Simulation summary

| compound | space group | theory | E_form [eV/atom] | observed |
|---|---|---|---|---|
| WRuCoTe6 | P21 | r²SCAN+rVV10 | -0.20 | - |
| GaBa2O3 | P-1 | r2SCAN meta-GGA | -2.48 | - |
| CoAuTe4 | P2/m | r²SCAN+rVV10 | -0.13 | - |
| AlPO4 | P21 | r²SCAN0 | -2.94 | AlPO4 (phase not stated): formation enthalpy -1733.8 kJ/mol, or -2.9949 eV/atom (single crystal, 298 K) |
| La4YTi4N10 | C2/m | r2SCAN meta-GGA | -1.40 | - |
| SrCrC2 | P63/mmc | DFT (PBEsol) | 0.14 | - |
| BiSi2Se6 | P-1 | r²SCAN+rVV10 | -0.44 | - |
| NbLa3S5 | P63/m | r²SCAN+rVV10 | -2.04 | - |
| TiZr2O6 | P21/c | r2SCAN meta-GGA | -3.58 | - |
| Zr3Hf4N | Cmc21 | r2SCAN meta-GGA | -0.52 | - |
| Na2Cd2OTe2 | I4/mmm | r2SCAN meta-GGA | -0.97 | - |
| BaMgSn2Se6 | I4/mcm | r2SCAN meta-GGA | -1.03 | - |